Ta3FeH8 (space group Pm-3m) was studied in r²SCAN, where its volume per atom equals 7.2 A^3/atom.
rhombohedral La$_2$GeBr$_2$ (space group R-3m, no. 166) was studied in vdW-DF-cx, where its energy of exfoliation equals 12.8 meV/Å^2.